Computed values

amorphous Ta2O5, reaction Ta-O + H2O → Ta-OH + H-O of one molecule with one Ta-O bond, at one 2.07 Å bond picked as typical, with the attacked Ta bonded to 6 O, and the leaving O to 3 Ta at angles of 106° and 106° to the bond, in the product
functional: r2SCAN+rVV10
remark: a learned potential made the glass; other bonds change too; the attacked bond doesn't fully break
Bader effective charge of the Ta being attacked: 2.94 e
QTAIM charge of the leaving O atom: -1.29 e
partial charge (Bader) on the molecule's O: -1.33 e
QTAIM charge of the transferred H atom: 0.64 e